- NiCoP₆(201̄) in #12, no spin: r2SCAN meta-GGA surface energy 1.2 J/m²
- PtNiP₄ in #14: r2SCAN meta-GGA magnetic moment 0.0 μB per atom
- AgAl4Sb3Te2 in I-4m2: r2SCAN+rVV10 density 4.68 g/cm³, energy above competing phases 13 meV/atom, cohesive energy 3.44 eV/atom
- HfTa2Sb in P42/mmc: Meep, on r2SCAN+rVV10 contrast of the mask's dense lines 94.7 %, mask's difference in best focus between two pitches 6.0 nm